First-principles data

Crystal  Symmetry  Case  Theory  Remark  Substitution energy [eV]
mitrofanovite Pt3Te4  #166  P on the Te site (P_Te) (site 2 of 2), 1-in-16 replacement  MACE-MPA-0 (machine-learned potential)  doubtful: it includes the strain energy of another functional's geometry  0.57
Ge1 Si2 Sn1  #160  Mg on the Sn site (Mg_Sn), 1-in-7 replacement  PBE  -  0.44